[SCAN] Sc2RuAl in P4/mmm, No. 123: density ρ = 5.09 g/cm3, total density of states (TDOS) at E_F = 0.37 per eV per atom
[r2SCAN+rVV10] Hg2Ge2O7 in Fd-3m, No. 227: density ρ = 8.91 g/cm3, signed distance to the hull of all other phases (positive above) = 173 meV atom⁻¹, energy of cohesion = 3.69 eV/atom, total density of states (TDOS) at E_F = 0.50 per eV per atom
[r2SCAN+rVV10] Li2ScZrSb8O15N in C2, No. 5: density ρ = 5.21 g/cm3, signed distance to the hull of all other phases (positive above) = 45 meV atom⁻¹, energy of cohesion = 4.85 eV/atom
[r2SCAN+U] Sr6YFe(BO3)6 in R-3, No. 148: density ρ = 4.31 g/cm3, signed distance to the hull of all other phases (positive above) = -17 meV atom⁻¹